PtAuAg2 [R-3m], 1 + 1 superlattice
functional: vdW-DF-C09
energy of formation: -0.05 eV/atom

Cu2AgI4 [P-42m]
functional: WC
density of states within about 0.4 eV of the Fermi level: 0.783 states/eV per atom

NiO2, ultrathin sheet, two stacked monolayers, same orientation, oxygen above deeper-lying oxygen
functional: HSE06+D3
lattice constant a: 2.759 Å
mean distance to the nearest neighbour: 1.846 Å
height between the outermost atoms: 6.502 Å
spacing of the two layers' centres: 4.633 Å

In2O, ultrathin sheet, 2L, parallel, top-layer In over bottom-layer O
functional: r2SCAN+D3(BJ)
remark: doubtful
binding energy of the two layers: 0.383 J/m²